Computed values

formula & space group & system & experimental value & theory & remark & result \\
\hline
half-Heusler RuHfSb & - & - & - & r2SCAN & - & density 10.75 g/cm³; energy above competing phases 58 meV/atom; cohesive energy 5.67 eV/atom; states at Fermi level 1.12 per eV per atom \\
TaPd5Te2 & I4/mmm & - & - & r2SCAN & - & magnetic moment 0.00 μB per atom \\
KNa3Mg4H12 & Im-3 & - & - & r2SCAN & - & binding energy of a hydrogen-like donor 34.88 meV; orbital radius of a hydrogen-like donor 13.8 Å; static permittivity that screens a point charge 15.4 \\
CdHg$_{3}$K$_{8}$Te$_{4}$ & Pm$\bar{3}$m & - & - & r²SCAN+rVV10 & - & formation energy -0.86 eV per atom \\
In3AsSe6 & P-1 & - & - & HSE06 & - & calculated least direct gap 1.95 eV \\
LaSiO$_{2}$N & C2/c & - & - & r2SCAN & - & shear modulus 62 GPa; Young's modulus 161 GPa \\
CsRbSmYS4 & Pmma & - & - & r2SCAN & - & density 4.19 g/cm³; energy above competing phases 11 meV/atom \\
Zr2CoAl3 & P63/mmc & - & - & r2SCAN & - & formation energy -0.56 eV per atom \\
Tl$_{2}$KRbTe$_{4}$ & I422 & - & - & r²SCAN+rVV10 & - & bulk modulus 20 GPa \\
BiSn$_{2}$Co$_{3}$VTaTi & Cm & - & - & PBEsol & - & calculated band gap 0.84 eV \\
InAs$_{3}$O$_{9}$ (001) surface & Pna2$_{1}$ & - & - & r2SCAN & - & surface energy 0.65 J/m² \\
AlSi$_{6}$ & P$\bar{3}$m1 & - & - & r2SCAN & - & volume 20.3 Å³ per atom \\
Sc2Fe2RuAl & Cmcm & (011) surface & - & r2SCAN & - & surface energy 1.89 J/m² \\
Mg$_{8}$Sr$_{3}$BaN$_{8}$ (101) surface & P2/m & - & - & band alignment in G0W0 (on r²SCAN's bands) & from the mean of two faces 0.3 eV apart & ionisation energy by G0W0 3.82 eV; electron affinity by G0W0 at the most stable face 0.98 eV \\
Au$_{2}$Pt$_{6}$LuNaB$_{2}$ & P6/mmm & - & - & r2SCAN & - & density 15.03 g/cm³; energy above competing phases 23 meV/atom; cohesive energy 5.49 eV/atom; states at Fermi level 0.23 per eV per atom \\
wurtzite germanium carbide & P6$_{3}$mc & - & - & r²SCAN+rVV10 & - & magnetic moment 0.00 μB per atom \\
KBa7Ni9Ru3Zn4GeAs15 & Pmm2 & - & - & r2SCAN & - & volume 21.2 Å³ per atom \\
ordered Hf$_{0.5}$Zr$_{0.5}$Ni$_{3}$ & Fm$\bar{3}$m & - & - & PBEsol & - & shear modulus 82 GPa; Young's modulus 216 GPa \\
Hf$_{2}$B$_{2}$O$_{7}$ & P4$_{1}$2$_{1}$2 & - & - & a learned potential, on a structure that the potential relaxed and DFT didn't & - & volume by a learned potential, on a structure that it relaxed and DFT didn't 9.36 Å³ per atom; formation energy by a learned potential, on a structure that it relaxed and DFT didn't -3.256 eV per atom; energy above rivals by a learned potential, on a structure that it relaxed and DFT didn't 121 meV per atom \\
tantalum diantimonide (20$\bar{1}$) surface & C2/m & - & - & r2SCAN & - & surface energy 0.80 J/m² \\
TiMnMg$_{2}$N$_{4}$ & P2/m & - & - & PBEsol & - & largest atomic moment 2.27 μB; magnetisation 0.00 T; lead of parallel spins over the best other order -54 meV per magnetic atom \\
arsenic tritelluride & P$\bar{3}$c1 & - & - & r²SCAN+rVV10 & - & magnetic moment 0.00 μB per atom \\
Ti$_{7}$PdSi$_{16}$O$_{48}$ & P1 & - & - & r²SCANh & - & magnetic moment 0.00 μB per atom \\
zinc-blende beryllium telluride & - & - & - & HSE06 with spin-orbit coupling & - & excess of the least direct gap over the band gap by HSE06 with spin-orbit coupling 1.76 eV; narrowing of HSE06's band gap by spin-orbit coupling 0.31 eV \\
ThCo$_{2}$La$_{2}$CaO$_{8}$ & P4/mmm & - & - & HSE06 & - & largest atomic moment 2.50 μB; magnetisation 0.00 T; lead of parallel spins over the best other order -93 meV per magnetic atom \\
Al$_{2}$CuCsTe$_{4}$ (101) surface & Ima2 & - & - & r²SCAN+rVV10 & - & surface energy 0.30 J/m² \\
niobium dioxide (001) surface & P2$_{1}$/c & - & - & r2SCAN & - & surface energy 1.22 J/m² \\
Zn$_{2}$Ge$_{3}$O$_{8}$ & P4$_{3}$32 & missing O atom (v$_{O}$) & - & r²SCAN, against HSE06's band edges & - & defect's donor level, below the conduction-band bottom 1.96 eV; defect's deepest level, from the nearer band edge 1.96 eV \\
Ga$_{3}$Ba$_{7}$ (10$\bar{1}$2) surface & P6$_{3}$mc & - & - & r²SCAN+rVV10 & - & surface energy 0.46 J/m² \\
scandium vanadate & C2/c & - & ScVO4 (I41/amd): density 3600 kg/m³ & r²SCAN+rVV10 & - & density 4.35 g/cm³; energy above competing phases 28 meV/atom; cohesive energy 6.56 eV/atom \\
Ba3Al2As4 & C2/c & - & - & r²SCAN+rVV10 & - & bulk modulus 45 GPa \\
h-MgO & P63/mmc & - & - & a fit to the RPA's screening (on r²SCAN's bands) & - & inverse range of the screening 1.38 Å⁻¹ \\